Calculated properties

When polar orthorhombic ZrO₂ with Ge substituting for 6.25% of the cations ((001) film, equibiaxial strain -1%, one SQS realization, cell contents Zr₃₀Ge₂O₆₄) is calculated with r2SCAN+rVV10, the average transverse effective charge Z*_T of Ge is 4.47 e, the average transverse effective charge Z*_T of Zr is 5.36 e and the average transverse effective charge Z*_T of O is -2.65 e.
When dissociation of adsorbed CH₃N into CH₂N* and H* on Si-terminated C54 TiSi₂(111) is calculated with r2SCAN+rVV10//rev-vdW-DF2 (remark: not checked against measurements), the surface reaction energy ΔE, each adsorbate in its own cell is 0.68 eV.
We ran r²SCAN on an In atom (neighbours O at 2.11, 2.12, 2.12, 2.14 and 2.29 Å; nearest metal Zn at 2.93 Å) in amorphous InGaZnO4 of low density (5.24 g/cm³) (defect-free, quenched sample 1) (remark: not checked against measurements; a learned potential made the glass) and found that its initial-state In 1s core-level binding energy shift relative to the In average in the defect-free film is -0.05 eV.
When an O atom (bonded to 3 In and 1 Ga; 3.30 Å from the defect) at an O vacancy holding one H (charge +1; as H on metal; the missing O was bonded to 1 In, 1 Ga and 2 Zn; nearest metals Zn at 2.0 Å, Zn at 2.0 Å, In at 2.5 Å, Ga at 2.9 Å and Ga at 3.2 Å) in amorphous 3:1:2 indium-gallium-zinc oxide is calculated with r²SCAN (remark: such values missed their lab check; a learned potential made the glass), the ¹⁷O quadrupolar coupling constant C_Q is 3.29 MHz and the quadrupolar asymmetry parameter η_Q is 0.66.
We ran RPBE on rescaled rev-vdW-DF2 geometries on the Rh(100) slab with a single C-for-Rh substitution at 3.7 Å depth (C moves off-site on relaxation) (remark: the same calculation in rev-vdW-DF2 missed its lab check on pure metals) and found that its substitutional defect formation energy (μ_C from gaseous CH₄ minus 2 H₂, μ_Rh from bulk solid Rh) is 3.63 eV.
When N-doped tetragonal (P42/nmc) ZrO₂ with N on 3.12% of anion sites and charge-compensating O vacancies on 1.56% of O sites (sharing the in-plane lattice of the polar phase's (111) film at +2% biaxial strain, in the orientation where its own energy is lowest, Zr₃₂O₆₁N₂ computational cell) is calculated with LDA (remark: not checked against measurements; the tetragonal cell is distorted, and is tetragonal only on average), the mean electronic dielectric constant is 5.62.
We ran PBE0-D3(BJ)//ωB97X-D3(BJ) on the gas-phase ion-pair formation e⁻ + InMe3(NCMe) → InMe2(NCMe)⁺ + CH3⁻ + e⁻ (NCMe: acetonitrile) (remark: not checked against measurements) and found that its thermodynamic energy threshold E_thr at 0 K is 7.53 eV.
We ran a mean-field microkinetic model on rev-vdW-DF2 (worse than guessing on published processes) on the Ru(DMPD)2/O₃ thermal ALD process for Ru on Ru(0001) (doses: 10 Pa for 2 s then 100 Pa for 10 s, with 5 s purges, dmpd: 2,4-dimethylpentadienyl) (remark: this model missed its lab check; the model has no sink for the precursor's carbon, so any that stays limits growth; rests on which adsorbates are assumed to crowd each other; the precursor may go on decomposing, so the real window may end far lower; the film may be impure) and found that its ALD window lower temperature limit, 50–400 °C scan is 275 °C.
When the gas-phase dissociation Cu(acac)(NCMe) → Cu(acac) + MeCN (NCMe: acetonitrile, acac: acetylacetonato) is calculated with PBE0-D3(BJ)//ωB97X-D3(BJ) (remark: not checked against measurements), the bond dissociation energy D_0 is 1.23 eV.
When antipolar orthorhombic (Pbca) ZrO2 with Gd on 12.5% of the cation sites and Nb on 12.5% of the cation sites (stress-free, one quasi-random Zr24Gd4Nb4O64 cell) is calculated with r2SCAN+rVV10 (remark: not checked against measurements), the relative energy with respect to the ferroelectric Pca2_1 phase is -8.9 meV per formula unit.
We ran r2SCAN+rVV10//rev-vdW-DF2 on Mo(C2H5)Cp2Cl adsorbed on Mo(110) (remark: the same calculation in rev-vdW-DF2 missed its lab check; some starts fell apart, so it may be short-lived) and found that its ΔE_form (ref. Mo(s), CH₄(g), HCl(g), H₂(g)) is 8.43 eV.
When the gas-phase dissociation GeMe(OMe) → GeMe + OCH3 is calculated with CCSD(T)//ωB97X-D3(BJ) (remark: not checked against measurements), the bond dissociation energy D_0 is 3.95 eV.
We ran PBEsol ΔSCF on r2SCAN+rVV10 geometries on a C atom (bonded to H and 2 O) of intact adsorbed HCOOH on fluorinated monoclinic HfO₂(1̄11) surface (18.3 F/nm²) (areal coverage of 0.76 per square nanometer) (remark: its lab check passed, but had no case like this; the surface is metastable, as it has a lower form; a bond of the surface opens; less sure, as electrons probably drifted into a level that the hole pulls down) and found that its C 1s XPS peak position on a binding-energy scale zeroed at the adsorbate-free surface's vacuum level and calibrated with one measured line is 296.22 eV.
We ran HSE06 on r2SCAN geometries on an O atom (bonded to 3 In and 1 Zn; 2.69 Å from the defect) at interstitial H (charge -1; as H on metal; nearest metals Zn at 1.7 Å, Zn at 1.7 Å, In at 2.5 Å, Ga at 3.0 Å and Zn at 3.2 Å) in amorphous 2:1:1 indium-gallium-zinc oxide (remark: such values missed their lab check; a learned potential made the glass; usually not the lowest form at this charge) and found that its ¹⁷O quadrupolar coupling constant C_Q is 1.15 MHz.
When wurtzite GaN with Sc on 41.7% of the cation sites (stress-free, one quasi-random Ga28Sc20N48 cell, uniform polarization reversal through the layered hexagonal structure) is calculated with PBEsol, the P_s along c (ΔP/2) is 111.7 μC cm⁻².
When perovskite SrHfO3 with 4 Ba for Sr in 8 formula units (one quasi-random cell, stress-free, space group Pmm2, pseudocubic axes a ≤ b ≤ c, single domain at 0 K and fixed strain) is calculated with PBEsol (remark: the same calculation in r2SCAN+rVV10 missed its lab check; a very soft mode makes the permittivity uncertain along one axis), the average static dielectric constant is 40.0, the total (electronic + ionic) dielectric constant along a is 44.1, the static κ along the b axis is 39.7 and the static ε_r along c is 36.2.
When interstitial chlorine (Clᵢ) in monoclinic Ga₂O₃ is calculated with HSE06 (remark: a lower state may be missing; the host's gap may be too narrow; this method missed its lab check), the (+/-) charge transition level above the VBM is 2.83 eV and the (+/-) charge transition level below the CBM is 1.40 eV.
When an O₂_i molecule in a-In-Ga-Zn-O at an In:Ga:Zn atomic ratio of 5:1:6 is calculated with HSE06 (relaxed in HSE06) (remark: a learned potential made the glass; not checked against measurements, and a related check on crystals missed), the standard deviation of the defect transition level between charge states 0 and -1 across sites neighbouring voids is 0.05 eV.
We ran RPBE on rescaled r2SCAN geometries on a free-standing 1.12 nm thick (111) film of RuAl [Pm-3m] (13 atomic layers, both faces Al-terminated, with 6.5 Cl atoms/nm² adsorbed in an ordered layer on the top face, 300 K, current along [1-21]) (remark: not checked against measurements) and found that its ballistic Landauer conductance per unit width at μ − E_F = -0.2 eV is 12.1 G₀/nm, its ballistic Landauer conductance per unit width at μ − E_F = -0.1 eV is 11.6 G₀/nm, its ballistic Landauer conductance per unit width at μ − E_F = +0.1 eV is 10.1 G₀/nm and its ballistic Landauer conductance per unit width at μ − E_F = +0.2 eV is 9.22 G₀/nm.
When the band of the antisymmetric Mo-F stretch of F bonded to Mo (the lower in wavenumber of 2 such; 2 modes per cell) at the reacting site after the step O-MoF5* + H2O → O-MoF4(OH)* + HF (earlier: MoF6 binds at O-H and loses F as HF) on hydroxyl-terminated α-Al₂O₃(0001) (15.3 μ-OH/nm²) (cell area 1.4 nm²) is calculated with rev-vdW-DF2 (remark: not checked against measurements; the product may have lower forms; less sure, as it couples to atoms that were held), the IR band intensity per simulation cell (electric field along the surface normal) is 37 km/mol.
When monoclinic (P21/c) HfO2 with Sn on 6.25% of the cation sites and uncompensated vacancies on 3.12% of the O sites (stress-free, one quasi-random Hf30Sn2O62 cell) is calculated with LDA (remark: not checked against measurements), the pseudocubic lattice parameter, shortest axis is 5.026 angstrom, the median of the three pseudocubic lattice parameters is 5.137 angstrom and the length of the longest pseudocubic cell edge is 5.222 angstrom.
When a zirconium substitutional on boron (Zr_B) in cubic BAs is calculated with DD-RSH-CAM, the distance between Zr and its nearest neighbor As in the +1 charge state is 2.40 angstrom, the Zr dopant offset from the lattice site at q = +1 is 1.04 angstrom, the distance between Zr and its nearest neighbor As in the 0 charge state is 2.40 angstrom and the Zr dopant offset from the lattice site at q = 0 is 1.27 angstrom.
When the reaction O-H* + HfCp(OMe)3 → O-Hf(C5H5)(OMe)2* + MeOH (HfCp(OMe)3 = (cyclopentadienyl)trimethoxohafnium) on amorphous TiO2 with 4.1 OH per nm² (1.46 nm² cell, gas at 10 Pa) is calculated with transition-state theory on optB88-vdW//r2SCAN+rVV10 (remark: r2SCAN+rVV10 missed its lab check on sticking probabilities; one patch of a glass that a learned potential made; with estimated vibrations), the k_B T² d ln k/dT for the reaction from the adsorbed state at 250 °C is 0.28 eV, the log10(k/s⁻¹) from the adsorbed state at 250 °C is 10.1, the decadic logarithm of the reverse reaction rate constant, k in s⁻¹, at 250 °C is 8.0 and the log10 of the reactive sticking coefficient at 250 °C is 0.0.
We ran rev-vdW-DF2 on Si/TiN(111) (Ti-terminated, clean), single adatom (remark: the program warned about an electronic state) and found that its shortest adatom–Ti bond length at the global-minimum site is 2.52 angstrom, its height above the topmost atom of the clean surface at the most stable adsorption site is 1.87 angstrom, its Bader charge in the ground-state adsorption site is -1.02 e and its Hirshfeld spin moment (absolute value) of the adsorbed atom at its global-minimum adsorption site is 0.01 Bohr magnetons.
We ran PBEsol on HSE06 geometries on interstitial fluorine paired with a nitrogen substitutional on oxygen (Fᵢ–N_O) in bixbyite In₂O₃ [Ia3̄, no. 206] (charge -1, spin 1/2, about C1 symmetry, nucleus: F with 4 In at 2.22 to 2.41 Å and 4 O at 2.44 to 2.53 Å, part of the defect, 4.14 Å from the atom with the most spin) (remark: a lower, rearranged state exists; in a test radical the isotropic part was over 25% off the all-electron value) and found that its ¹⁹F isotropic hfc constant is -4.08 MHz and its b(¹⁹F) in A∥ = a + 2b is 0.59 MHz.
When the gas-phase dissociation MoCl5(NHtBu) → MoCl4(NHtBu) + Cl is calculated with r2SCAN-D4//ωB97X-D3(BJ) (remark: not checked against measurements; the neutral has a lower form), the bond dissociation energy D_0 is 1.53 eV.
We ran r2SCAN+rVV10 on the reaction OH* + Hacac → acac* + H2O (Hacac = acetylacetone (enol)) on hydroxylated ZrO₂(1̄11) in the monoclinic phase, with 4.5 bridging OH/nm² (1.33 nm² supercell) and found that its length of the Zr-O bond created by the reaction, measured in the product is 2.17 angstrom.
We ran LAK on r2SCAN geometries on an In atom (bonded to 6 O; 3.04 Å from the defect) at an O vacancy holding two H (charge +2; as one H on metal and a hydroxyl; the missing O was bonded to 1 In and 2 Ga; nearest metals Ga at 1.7 Å, Ga at 2.2 Å, In at 2.4 Å, In at 3.2 Å and Ga at 3.4 Å) in amorphous In-Ga-O with In:Ga = 3:1 (remark: such values missed their lab check, which had only other elements; a learned potential made the glass; includes a lasting rearrangement of the glass) and found that its C_Q(¹¹⁵In) is -209 MHz.
We ran PBE0-D3(BJ)//ωB97X-D3(BJ) on the gas-phase dissociation Sn(iPr)(NMe2) → Sn(iPr) + NMe2 (remark: not checked against measurements) and found that its bond dissociation energy D_0 is 2.61 eV.
When an O atom (bonded to 2 In and 2 Zn; 3.51 Å from the defect) at an O vacancy (charge +2; the missing O was bonded to 2 In, 1 Ga and 1 Zn; nearest metals In at 1.9 Å, Zn at 2.0 Å, Ga at 2.4 Å, In at 2.6 Å and Zn at 3.2 Å) in amorphous 1:1:4 indium-gallium-zinc oxide is calculated with HSE06 on r2SCAN geometries (remark: such values missed their lab check; a learned potential made the glass), the ¹⁷O quadrupolar coupling constant C_Q is 2.98 MHz.
When the homogeneous gas reaction in which IrF₆ and BCl₃ swap ligands to yield IrClF₅ and BCl₂F is calculated with ωB97M-V//ωB97X-D3(BJ) (remark: not checked against measurements; strong spin-orbit coupling is left out), the enthalpy of reaction at 298 K is -91.1 kJ/mol, the reaction Gibbs energy Δ_rG at 100 °C and 1 bar is -100.3 kJ/mol, the reaction Gibbs energy Δ_rG at 200 °C and 1 bar is -102.8 kJ/mol, the reaction Gibbs energy Δ_rG at 300 °C and 1 bar is -105.1 kJ/mol and the reaction Gibbs energy Δ_rG at 400 °C and 1 bar is -107.5 kJ/mol.
When an O atom (bonded to 2 In and 1 Ga; 3.96 Å from the defect) at an O vacancy (charge +2; the missing O was bonded to 1 In and 2 Ga; nearest metals In at 2.2 Å, Ga at 2.2 Å, Ga at 2.3 Å, In at 3.4 Å and Zn at 3.4 Å) in amorphous 2:3:1 indium-gallium-zinc oxide is calculated with r²SCAN (remark: such values missed their lab check; a learned potential made the glass), the ¹⁷O quadrupolar coupling constant C_Q is 4.62 MHz and the quadrupolar asymmetry parameter η_Q is 0.41.